Computed values

With r2SCAN ΔSCF, we obtain for Mg on Hf's site next to Ti on Hf's site in monoclinic HfO2 (space group P21/c) (charge 0, atom: Mg with 7 O at 2.03 to 2.40 Å, part of the defect) (remark: such values missed their lab check, which had only other elements; the frozen core may make Mg's shifts 10 to 20% too large) a Mg 2p core-level shift with respect to Mg_Hf in the -2 charge state of 0.57 eV, an initial-state term of ΔE$_{B}$(Mg 2p) (reference: Mg on the Hf site, defect charge -2) of 0.57 eV and a final-state relaxation contribution to the Mg 2p BE shift (reference: Mg on the Hf sublattice at charge -2) of 0.00 eV.
With PBEsol ΔSCF on r2SCAN geometries, we obtain for Mg on Ga's site next to a vacancy of Ga in zinc-blende GaAs (space group F-43m) (charge -2, atom: Mg with 4 As at 2.55 to 2.73 Å, part of the defect) (remark: such values missed their lab check, which had only other elements; one k-point can split like atoms by about 0.3 eV; the frozen core may make Mg's shifts 10 to 20% too large; less sure, as charge may have moved towards the hole) a Mg 2p core-level shift with respect to Mg_Ga in the -1 charge state of 0.35 eV.
With HSE06 ΔSCF on r2SCAN geometries, we obtain for a Mg-on-Si substitution complexed with an O-on-C substitution in 4H-SiC (4H polytype, charge 0, on the Si site with 4 C at 1.88 to 1.89 Å and the C site with 4 Si at 1.88 to 1.90 Å, atom: Mg with 3 C at 2.06 to 2.07 Å and 1 O at 2.12 Å, part of the defect) (remark: such values missed their lab check, which had only other elements; the frozen core may make Mg's shifts 10 to 20% too large) a Mg 2p core-level shift with respect to Mg_Si in the -2 charge state of 1.76 eV.
With r2SCAN ΔSCF, we obtain for Mg on In's site next to N on P's site in zinc-blende InP (space group F-43m) (charge -1, atom: Mg with 1 N at 2.10 Å and 3 P at 2.57 Å, part of the defect) (remark: such values missed their lab check, which had only other elements; one k-point can split like atoms by about 0.3 eV; the frozen core may make Mg's shifts 10 to 20% too large) a Mg 2p core-level shift with respect to Mg_In in the -1 charge state of 0.33 eV, an initial-state term of ΔE$_{B}$(Mg 2p) (reference: Mg on the In site, defect charge -1) of 0.20 eV and a final-state relaxation contribution to the Mg 2p BE shift (reference: Mg on the In sublattice at charge -1) of 0.13 eV.